Simulation summary

According to HISS, delta′-NTi2 (I4_1/amd) has a near-Fermi-level density of states (DOS, window half-width ≈ 0.2 eV) of 0.282 states/eV per atom.